Computed values

At the HSE06 ΔSCF on r2SCAN geometries level, interstitial Ag in zinc-blende GaAs (F-43m) (charge +1, atom: Ag with 4 Ga at 2.62 Å and 6 As at 2.88 Å, part of the defect) (remark: such values missed their lab check, which had only other elements; one k-point can split like atoms by about 0.3 eV) shows a core-level Ag 3d binding-energy shift (relative to Ag on Ga's site at charge -2) of 2.29 eV.